gallium aluminum nitride (GaAlN$_{2}$) [Cm, no. 8], Cd on the Al site (site 2 of 3), 1 in every 9 substituted by GGA-PBEsol -> substitution energy 5.70 eV
rock-salt CrTe, Mn on the Cr site, 1 in every 16 substituted by MACE-MPA-0 (machine-learned potential) -> substitution energy -0.21 eV
Pd$_{2}$SiGe [Pmc2$_{1}$, no. 26], Ga on the Si site, 1 in every 8 substituted by GGA-PBEsol -> substitution energy -0.32 eV
tin selenide (SnSe$_{2}$), Ga on the Sn site in a sheet, 1 in every 12 substituted by PET-OMat-S (machine-learned potential) -> substitution energy 0.40 eV
Sr2PH [P3m1], Ba substituting for Sr (6-fold site), 1 in 18 by MACE-MPA-0 (machine-learned potential) -> substitution energy -0.03 eV
ScAlN2 [R-3m], O substituting for N, 1 in 14 by r²SCAN (remark: doubtful: it includes the strain energy of another functional's geometry) -> substitution energy -2.28 eV
Cr5P4I4 [P3m1], Te substituting for I (3-fold site), 1 in 8 by GGA-PBEsol -> substitution energy 0.56 eV
ZnHgSSe [Pmm2, no. 25], Al on the Hg site, 1 in every 8 substituted by PBE+D3(BJ) (remark: doubtful: it includes the strain energy of another functional's geometry) -> substitution energy -1.05 eV